formula, symmetry, case, functional, remark, result
polar orthorhombic (Pca21) Hf0.5Zr0.5O2 with Co on 3.12% of the cation sites and compensating vacancies on 1.56% of the O sites, -, "stress-free, one quasi-random Zr16Hf15CoO63 cell, uniform polarization reversal through the tetragonal structure", HSE06 on r²SCAN+rVV10 geometries, -, calculated E_gap (at the transition state) 4.6 eV
zinc oxide (ZnO), -, "Se atom occupying an O lattice site (SeO), charge +1, spin 1/2, about C1 symmetry, nucleus: O with 4 Zn at 1.92 to 2.00 Å, 3.25 Å from the atom with the most spin", DD-PBE0 on HSE06 geometries, -, ¹⁷O Fermi contact term -8.57 MHz; ¹⁷O dipolar hyperfine coupling T (A∥ = a_iso + 2T) -9.15 MHz; ¹⁷O quadrupolar coupling constant C_Q -1.17 MHz; spin density integrated over the atom's Voronoi cell 0.053 electrons
the reaction SiH* → H* + Si* on Ru(10-15), -, -, r²SCAN+rVV10//rev-vdW-DF2, not checked against measurements, energy of reaction with all species adsorbed separately -0.44 eV
gaseous AlCl3(NMe3), -, name: trichloro(trimethylamine)aluminium, ωB97M-V//ωB97X-D3(BJ), -, cation total energy change from the neutral's equilibrium geometry to its own (a weakly bound complex of fragments) -1.30 eV
F atom loss on electron ionization of gaseous C6F14 leaving a rearranged CF3CF2CFCF2CF2CF3⁺ cation and 2 free electrons, -, parent molecule: perfluorohexane, PBE0-D3(BJ)//ωB97X-D3(BJ), -, thermodynamic energy threshold E_thr at 0 K 13.97 eV
unsupported (011) nanosheet comprising 8 cationic layers of orthorhombic Pca21-HfO2, -, "polar axis c, at +1.5% biaxial strain, bare", r²SCAN+rVV10, not checked against measurements; includes the effect of the field from its faces' net charge; it may have no barrier to the lower form; only metastable, "surface excess stress per side of the slab, parallel to the 5.30 Å cell axis (negative if compressive) -3.03 N/m; excess in-plane normal force per unit width per face perpendicular to the 5.30 Å cell edge (positive in tension) 2.20 N/m; excess shear stress per face along the 5.30 Å cell edge (absolute value) 2.28 N/m"
dissociation of adsorbed NH3 into adsorbed NH2 and an adsorbed H atom on Al-terminated γ-TiAl(110), -, -, RPBE//rev-vdW-DF2, -, "E_a from the adsorbed reactant 1.11 eV; apparent activation barrier, referenced to the gas-phase reactant 0.53 eV"
lanthanum-doped wurtzite Al0.67Sc0.33N (8.33% of cation sites), -, "stress-free, one quasi-random Al28Sc16La4N48 cell", r²SCAN+rVV10, -, mean Bader charge on Al atoms 2.48 e; mean Bader charge on Sc atoms 1.88 e; mean Bader charge on La atoms 1.79 e; mean Bader charge on N atoms -2.22 e
Mo(NH)(OH)Cl* → Mo(NH)(OH)* + Cl* on the Mo/N-terminated β-Mo2N(001) surface, -, -, r²SCAN+rVV10//rev-vdW-DF2, this method puts whole depositions too far uphill, energy of reaction with all species adsorbed separately -0.20 eV
amorphous gallium-zinc oxide (1:2 Ga:Zn), -, "O atom (neighbours Zn at 1.97 Å (which has 4 O), Zn at 1.99 Å (4 O), Ga at 2.06 Å (5 O), Zn at 2.11 Å (5 O); 2.62 Å from the defect) at an O vacancy (charge +2; the missing O was bonded to 4 Zn; nearest metals Zn at 2.2 Å, Zn at 2.6 Å, Zn at 3.0 Å, Ga at 3.1 Å and Zn at 3.2 Å)", r²SCAN ΔSCF, "not checked against measurements; a learned potential made the glass; without the cell's charged background, about 0.2 eV higher per unit of positive charge", O 1s BE shift vs. mean O BE of the defect-free film -0.04 eV
gaseous IrCp(PF3)⁻, -, "doublet, anion of: (cyclopentadienyl)(trifluorophosphine)iridium", ωB97X-D3(BJ), -, shortest Ir–C bond length (central atom to ligand) 2.263 Å; longest centre–ligand distance r_max(Ir–C) 2.324 Å; Ir-P internuclear distance 2.066 Å; ∠(Cp_cent–Ir–P) 153 deg
dissociative electron capture by gaseous IrH3 to give IrH2⁻ and atomic hydrogen, -, -, ωB97M-V//ωB97X-D3(BJ), not checked against measurements; a ground state's spin is unsure, thermodynamic energy threshold E_thr at 0 K 2.37 eV
bixbyite In2O3, Ia-3, "Hg atom occupying an In lattice site (HgIn), in its lowest form at each charge", DD-r²SCAN, not checked against measurements, Ω_rel at q = 0 4.3 Å^3
"HF-treated amorphous InGaZnO4 (bare before treatment, 7.7 HF/nm² adsorbed)", -, "removal of one surface atom as InF3(g), 1.16 nm² cell", rev-vdW-DF2//r²SCAN+rVV10, "not checked against measurements; a rebuilt layer, which a real surface needn't reach; an upper bound; one patch of a glass that a learned potential made", "removal energy of the most easily removed site found, with surface species providing any ligands 4.15 eV"
"amorphous Si46N32C26H28 (SiCN:H, [H] = 21 at.%)", -, "one H2O molecule, at one cell's bottleneck, in a ring of 9 Si, 4 C and 5 N atoms, centred 1.42 Å from the nearest atom of the undisturbed glass, closest contact H to H 1.71 Å", r²SCAN+rVV10, "the glass is a bond-switching model; for the intact gas, which may also react with the glass", "jump length across the barrier 6.1 Å; maximum net displacement of a glass atom in the jump over the barrier 0.5 Å; E_TS − E(shallower site) for that single hop at coarser settings 1.43 eV; barrier height of that single hop above the lower of its two minima, at coarser numerical settings 2.02 eV"
shorted capacitor of wurtzite Al0.67Sc0.33N (0001) on Pt(111) and under Ti-ended TiN(111), -, "8 cation planes thick, ordered alloy with zigzag chains of the rarer cation, fcc Pt and rock-salt TiN strained to fit the film, abrupt single-domain model, polarized toward the top interface", TASK on r²SCAN+rVV10 geometries, not checked against measurements; the top electrode is strained by up to 5.6%, internal electric field along the film normal (positive along the polarization) -1.4 MV/cm
"aqueous conversion of [Ce(C3H3O4)(OH)(H2O)6]²⁺ (square antiprismatic, singlet, ligand bound by 1 carboxyl O, protonated at carboxyl O) to [Ce(C3H3O4)(OH)(H2O)5]²⁺ (pentagonal bipyramidal, singlet, ligand bound by 1 carboxyl O, protonated at carboxyl O)", -, "balanced by liquid water; ligand, in any protonation state: malonate", LC-ωPBE-D3(BJ)/SMD//B3LYP-D4 with no outer waters, not checked against measurements, standard Gibbs free energy change at 25 °C 6.4 kJ/mol
"aqueous cleavage of the Si-N bond of Si(NH2)-NH at a corner of the cage Si4(NH)6, whose other corners bear H (a cluster model of silicon nitride) by acid hydrolysis with H3O⁺", -, "3 further explicit waters, etchant at 1 mol/L, associative path", PBE0-D3(BJ)/SMD//B3LYP-D4, this method missed its lab check; the change with temperature is unreliable; ωB97M-V's Si-N barriers are far below those from measured etch rates, lg(k/s⁻¹) per bond from Eyring theory at 80 °C and c(etchant) = 1 mol/L 9.3; lg(k/s⁻¹) per bond from Eyring theory at 160 °C and c(etchant) = 1 mol/L 9.9
gas-phase dissociation NiCl2(NCMe)⁻ (in loosely held pieces) → NiCl(NCMe)⁻ + Cl, -, NCMe: acetonitrile, ωB97M-V//ωB97X-D3(BJ), not checked against measurements; spin-contaminated, dissociation energy D_0 4.87 eV
amorphous SiO2 on rutile SnO2(101), -, O atom (bonded to 1 Si at 1.63 Å and 1 Sn at 1.94 Å with an angle of 114°; at the interface) in a stack, DFT-HSE06, one small model of the interface, IAO partial charge on O in the ground state -0.89 e
gas-phase reaction RuOF2 → RuOF + F, -, -, ωB97M-V//PBE0-D3(BJ), not checked against measurements; a ground state's spin is unsure, reaction enthalpy at 298 K 403.5 kJ/mol
hydrogenated amorphous SiC with 42 atomic percent hydrogen (simulated as Si40C44H60), -, "reaction Si-Si + H2O → Si-OH + H-Si of one molecule with one Si-Si bond, at one 2.4 Å bond picked for a low transition state, with the attacked Si bonded to 3 C and 1 Si, and the leaving Si to 3 C and 1 Si at angles of 96°, 101° and 118° to the bond", rev-vdW-DF2 on r²SCAN+rVV10 geometries, the same calculation in r2SCAN+rVV10 missed its lab check on reaction energies; the glass is a bond-switching model, ΔE_r with respect to the isolated gas molecule and the empty glass host (exothermic if < 0) -0.09 eV
Ru-Al compound RuAl, Pm-3m, "in compression along [111], other stresses relaxed", RPBE, past the first instability in r2SCAN, σ_true (compression positive) at compressive strain ε = 12% 64.6 GPa; σ_true (compression positive) at compressive strain ε = 14% 82.3 GPa; σ_true (compression positive) at compressive strain ε = 16% 102.3 GPa; σ_true (compression positive) at compressive strain ε = 18% 124.5 GPa; σ_true (compression positive) at compressive strain ε = 20% 149.7 GPa; σ_true (compression positive) at compressive strain ε = 22% 179.1 GPa
zinc-blende AlAs, F-43m, "Sb on As's site, neutral, 1e20 defects/cm³", r²SCAN + T-matrix and Boltzmann transport, this method missed its lab check, average inverse phonon lifetime due to defects at 0.5 THz 0.0075 ns⁻¹; average inverse phonon lifetime due to defects at 1 THz 0.16 ns⁻¹; average inverse phonon lifetime due to defects at 1.5 THz 1.4 ns⁻¹; average inverse phonon lifetime due to defects at 2 THz 13 ns⁻¹; average inverse phonon lifetime due to defects at 3 THz 50 ns⁻¹; average inverse phonon lifetime due to defects at 4 THz 33 ns⁻¹